At the DFT (LDA) level, MnPb in P213 shows a density of electronic states g(E) within roughly 0.2 eV on either side of the Fermi level of 0.763 states/eV per atom, a spin polarisation of the electronic states near the Fermi level of -48.87 % and a maximum local spin moment of 4.161 Bohr magnetons. At the DFT-HSE06 level, Cu1 Ru2 Zn1 in #99 shows a density of electronic states g(E) within roughly 0.2 eV on either side of the Fermi level of 0.370 states/eV per atom, a Fermi velocity averaged over the Fermi surface of 5.830 10⁵ m/s, an arithmetic mean of the Voigt and Reuss shear moduli of 107.8 GPa, a Young's modulus (Voigt–Reuss–Hill average) of 272.7 GPa, a single-crystal elastic constant C11 of 369.8 GPa and a single-crystal elastic constant C12 of 99.91 GPa.